DFT results

## SnGeSi4 (I-4m2)
PET-OMAD-S (machine-learned potential) results
remark: without LO-TO splitting
highest-frequency Γ mode without LO–TO splitting: 458 1/cm